Calculated properties

Calculations on orthorhombic molybdenum trioxide in Cmcm (biaxially strained by -1.6% in the (100) plane) with r2SCAN+rVV10 yield a lattice constant a of 3.759 Å, a lattice constant b of 13.74 Å, a lattice constant c of 3.673 Å, a density of 5.041 g/cm³, a mean distance to the nearest neighbour of 1.789 Å and a shortest distance from O to its first shell of neighbours of 1.669 Å. Measurements on unstrained MoO3 (molybdite, Pnma) find a density of 4.71 g/cm³ (299 K, X-ray density). Calculations on monoclinic Cu2ZrS3 in P21/m with r2SCAN+D3(BJ) yield a lattice constant a of 6.539 Å, a lattice constant b of 3.648 Å, a lattice constant c of 9.585 Å, a density of 4.601 g/cm³, a mean distance to the nearest neighbour of 2.329 Å and a β of the conventional cell of 96.82 °. With DFT-PBEsol, we obtain for Pt7Ni2 in P-31m (spins alternating (0001) planes) a lattice constant a of 4.711 Å, a lattice constant c of 6.628 Å, a density of 19.33 g/cm³ and a mean distance to the nearest neighbour of 2.654 Å. Calculations on Re2GaC in P63/mmc (at 2.5 GPa) with DFT-r2SCAN yield a lattice constant a of 2.856 Å, a lattice constant c of 14.00 Å, a density of 15.25 g/cm³, a mean distance to the nearest neighbour of 2.280 Å, a shortest distance from Ga to its first shell of neighbours of 2.698 Å and a longest distance from Ga to its first shell of neighbours of 2.856 Å. With DFT-r2SCAN, we obtain for W3GaC2 in P63/mmc (-0.8% biaxial strain in the (0001) plane) a lattice constant a of 3.041 Å, a lattice constant c of 18.42 Å, a density of 14.53 g/cm³, a mean distance to the nearest neighbour of 2.229 Å, a shortest distance from Ga to its first shell of neighbours of 2.772 Å and a longest distance from Ga to its first shell of neighbours of 3.041 Å. Calculations on Ti2Co3Ga in R-3m with DFT-PBEsol yield a lattice constant a of 4.781 Å, a lattice constant c of 11.26 Å, a density of 7.650 g/cm³ and a mean distance to the nearest neighbour of 2.463 Å. With DFT-r2SCAN, we obtain for HfTiRhAu3 in P4mm a lattice constant a of 3.435 Å, a lattice constant c of 8.635 Å, a density of 15.00 g/cm³ and a mean distance to the nearest neighbour of 2.774 Å. Calculations on Ca4SbBr5 in C2/m (+3% uniaxial strain along [010]) with DFT-HSE06 yield a lattice constant a of 18.63 Å, a lattice constant b of 4.509 Å, a lattice constant c of 8.548 Å, a density of 3.261 g/cm³, a mean distance to the nearest neighbour of 2.978 Å and a shortest distance from Br to its first shell of neighbours of 2.933 Å. Calculations on tetragonal Ru2Co11NiZn2 in I4/mmm with DFT-PBEsol yield a lattice constant a of 5.004 Å, a lattice constant c of 14.01 Å, a density of 9.847 g/cm³, a mean distance to the nearest neighbour of 2.481 Å, a shortest distance from Zn to its first shell of neighbours of 2.499 Å and a longest distance from Zn to its first shell of neighbours of 2.502 Å. With DFT-HSE06, we obtain for tetragonal MgLi2SiSe4 in I-42m a lattice constant a of 5.674 Å, a lattice constant c of 11.61 Å, a density of 3.397 g/cm³ and a mean distance to the nearest neighbour of 2.380 Å. With DFT-r2SCAN, we obtain for orthorhombic cadmium tin arsenide in Ama2 (biaxially strained by +1.5% in the (001) plane) a lattice constant a of 8.818 Å, a lattice constant b of 8.797 Å, a lattice constant c of 11.91 Å, a density of 5.480 g/cm³, a mean distance to the nearest neighbour of 2.615 Å and a shortest distance from Sn to its first shell of neighbours of 2.551 Å. As measured, unstrained CdSnAs2 (chalcopyrite, I-42d) has a density of 5.72 g/cm³. With DFT-r2SCAN, we obtain for Mg3Se2S in Pm a lattice constant a of 7.176 Å, a lattice constant b of 4.143 Å, a lattice constant c of 10.34 Å, a density of 2.919 g/cm³, a mean distance to the nearest neighbour of 2.501 Å and a β of the conventional cell of 103.4 °. With r2SCAN+D3(BJ), we obtain for trigonal Hf2TaS5Te in P3m1 (biaxially strained by +0.8% in the (0001) plane) a lattice constant a of 3.607 Å, a lattice constant c of 18.15 Å, a density of 6.706 g/cm³, a mean distance to the nearest neighbour of 2.557 Å, a shortest distance from S to its first shell of neighbours of 2.497 Å and a longest distance from S to its first shell of neighbours of 2.538 Å. With DFT-r2SCAN, we obtain for tetragonal Pd12AuSn3 in P4/mmm (uniaxially strained by +2% along [001]) a lattice constant a of 3.974 Å, a lattice constant c of 16.24 Å, a density of 11.85 g/cm³, a mean distance to the nearest neighbour of 2.804 Å, a shortest distance from Pd to its first shell of neighbours of 2.794 Å and a longest distance from Pd to its first shell of neighbours of 2.877 Å. With DFT-PBEsol, we obtain for Fe2Pt in P-3m1 (at 20 GPa) a lattice constant a of 4.066 Å, a lattice constant c of 5.000 Å, a density of 14.23 g/cm³, a mean distance to the nearest neighbour of 2.453 Å, a shortest distance from Fe to its first shell of neighbours of 2.444 Å and a longest distance from Fe to its first shell of neighbours of 2.932 Å. With DFT-r2SCAN, we obtain for Ti2AlC MAX phase (uniaxially strained by -1% along [0001]) a lattice constant a of 3.060 Å, a lattice constant c of 13.58 Å, a density of 4.064 g/cm³, a mean distance to the nearest neighbour of 2.293 Å, a shortest distance from Al to its first shell of neighbours of 2.865 Å and a longest distance from Al to its first shell of neighbours of 3.060 Å. Measurements on unstrained Ti2AlC (211 MAX phase, P63/mmc) find a density of 4.1 g/cm³. Measurements on unstrained Ti2AlC (P63/mmc) find a = 3.058, c = 13.649 Å (polycrystal).